Calculated properties

formula, space group, system, experimental value, method, remark, result
Mn₃Al₂Nb, "P4/mmm, tetragonal", -, -, PBEsol, -, lowest zone-center optical phonon frequency (negative if imaginary) 137.1 cm^-1
WBi₂O₆, "Aea2, orthorhombic", -2.25% axial strain in the [010] direction, -, evGW0@r²SCAN, -, theoretical bandgap energy 3.69 eV
H₂P₂ZrO₆, "P3̄m1, trigonal", -, -, RPA@r²SCAN, -, ΔEf -2.26 eV atom⁻¹
Cd2Sn3O8, C2/m, at 3 GPa, -, r²SCAN+D3(BJ), -, theoretical minimum direct energy gap 1.999 eV
In₂LiPtTi₂, "P6̄m2, hexagonal", -, -, LDA, -, volume 16.5 Å3/atom
As₂OSeS, "P1, triclinic", -2.4% biaxial strain parallel to (010), -, LDA, doubtful: it relaxed to a cell whose proportions differ from the given one's by over 8%, volume 18.3 Å3/atom
InTaF6, Fm-3m, -, -, PBEsol, doubtful: two programs disagree under PBEsol, conduction-band effective mass 3.28 mₑ
YCo2Ge2, I4/mmm, -3% biaxial strain in the (001) plane, -, BEEF-vdW, -, lowest zone-center optical phonon frequency (negative if imaginary) 144.4 cm^-1
TaVMg₂N₄, "P2/m, monoclinic", keeping the Mg₂TiTaN₄ lattice, -, MS-PBEl, -, magnetic moment 0.23 μB per atom
CdAs2, I4122, -, -, r²SCAN-L, -, volume 25.7 Å3/atom
SrTl2O2, R-3m, -, -, HSE06+D3(BJ), -, ΔEf -1.53 eV atom⁻¹
TiCuZnAl, Pmmm, -, -, MS2, -, DOS within ~0.2 eV of EF 0.689 states/eV per atom; average Fermi velocity 3.727 10⁵ m/s
SrBaF4, R-3m, -, -, PBEsol, -, ΔEf -3.93 eV atom⁻¹
TiN, -, +2.4% [001]/[110] shear strain, unstrained TiN (Fm-3m): resistivity 22 μΩ cm (298 K), PBEsol, -, electron-phonon resistivity at 300 K 14.1 uOhm cm
AlYTe₂, "Pm, monoclinic", -, -, PET-MAD-S 1.6 (machine-learned potential), -, volume 27.0 Å3/atom
ScBi₂O₄F, "C2/m, monoclinic", -, -, r²SCAN, -, volume 13.7 Å3/atom
CaPdGa2Si, I4mm, -, -, r²SCAN, -, volume 18.6 Å3/atom
AlCu₂Mo₃, "P4/mmm, tetragonal", -, -, HSE06, doubtful: it includes the strain energy of another functional's geometry, ΔEf 0.19 eV atom⁻¹
Li₃Sb, "Fm3̄m, cubic", +3% biaxial strain parallel to (001), "unstrained Li3Sb (β, Fm-3m): band gap 1.25 eV", evGW0@PBEsol, -, theoretical bandgap energy 1.14 eV
Zn₂SiGePAs₃, "P1, triclinic", -, -, r²SCAN, -, direction-averaged optical dielectric constant 11.52; n∞ (orientational average) 3.394
Ag₃Sb, "Pmmn, orthorhombic", +1.5% biaxial strain parallel to (010), -, PBEsol, -, lowest zone-center optical phonon frequency (negative if imaginary) 49.06 cm^-1
MgHgZnCdTe4, Cm, -3% biaxial strain in the (010) plane, -, PBEsol+D3, -, volume 31.5 Å3/atom
SrAlGaB2O7, R3, -, -, MACE-MPA-0 (machine-learned potential), -, volume 14.7 Å3/atom
In3AlP3Sb, R3m, +2.25% shear strain between [0001] and [11-20], -, r²SCAN, without LO-TO splitting, highest optical phonon frequency at Γ 351 cm^-1